Calculated properties

Al₂H₂N₉Ti₆ (P3̄m1, #164); r²SCAN; volumetric mass density: 4.31 g/cm^3; cohesive energy of the solid: 5.96 eV per atom; D(EF): 0.25 per eV per atom
O₇TiV₂ (Cmmm, #65); r2SCAN+U; volumetric mass density: 2.96 g/cm^3; E_compound − E_competing phases: 50 meV per atom
CTiW₇ (P4/mmm, #123); r²SCAN; volumetric mass density: 16.64 g/cm^3; E_compound − E_competing phases: 78 meV per atom; cohesive energy of the solid: 7.70 eV per atom; D(EF): 0.39 per eV per atom
Ba₃LaN₈Ti₂Zr₂ (Cm, #8); r2SCAN+rVV10; volumetric mass density: 5.96 g/cm^3; E_compound − E_competing phases: 69 meV per atom; cohesive energy of the solid: 6.03 eV per atom; D(EF): 0.26 per eV per atom
CdIn2GeN4 (I-4); r²SCAN; volumetric mass density: 6.82 g/cm^3; E_compound − E_competing phases: 46 meV per atom; cohesive energy of the solid: 3.67 eV per atom
AgCu₂PSe₄ (I4̄, #82); r²SCAN; volumetric mass density: 5.51 g/cm^3; E_compound − E_competing phases: 38 meV per atom; cohesive energy of the solid: 3.17 eV per atom
In₂N₂₁P₁₂ (C2/m, #12); r²SCAN; volumetric mass density: 3.37 g/cm^3; E_compound − E_competing phases: -4 meV per atom; cohesive energy of the solid: 4.63 eV per atom
Ge₅N₈Zn₂ (Cmc2₁, #36); r²SCAN; volumetric mass density: 5.74 g/cm^3; E_compound − E_competing phases: 72 meV per atom; cohesive energy of the solid: 4.23 eV per atom
Bi₂GaS₄ (P4̄m2, #115); r2SCAN+rVV10; volumetric mass density: 5.80 g/cm^3; E_compound − E_competing phases: 181 meV per atom; cohesive energy of the solid: 3.29 eV per atom; D(EF): 0.45 per eV per atom
Be₂MgS₃ (Cc, #9); r2SCAN+rVV10; volumetric mass density: 2.29 g/cm^3; E_compound − E_competing phases: 74 meV per atom; cohesive energy of the solid: 4.45 eV per atom
AlGaLi₂Mg₂N₄ (P2₁, #4); r2SCAN+rVV10; volumetric mass density: 3.61 g/cm^3; E_compound − E_competing phases: 36 meV per atom; cohesive energy of the solid: 4.23 eV per atom
CoFe₄Ni (P4/mmm, #123); r²SCAN; volumetric mass density: 8.16 g/cm^3; E_compound − E_competing phases: 37 meV per atom; cohesive energy of the solid: 4.76 eV per atom; D(EF): 0.85 per eV per atom